DFT (PBE) gives monoclinic NiRuGe2 (100) (space group P21) (14.3 Å film) a mean nearest-neighbour (NN) spacing of 2.437 Å, a distance between the top and bottom atomic planes of the slab of 12.90 Å and a minimum distance between any two atoms of 2.374 Å. DFT (PBE) predicts that orthorhombic RuTiSi (001) (space group Pnma) (10.9 Å film) has a mean nearest-neighbour (NN) spacing of 2.454 Å, a distance between the top and bottom atomic planes of the slab of 9.419 Å and a minimum distance between any two atoms of 2.331 Å.